First-principles data

| compound | symmetry | system | observed | method | theoretical bandgap [eV] |
|---|---|---|---|---|---|
| Ni2MnGa | Fm-3m | -1% biaxial strain in the (001) plane | unstrained Ni2MnGa (phase not stated): band gap 0 eV (metallic, no gap) | DFT (PBE) | 0.0 |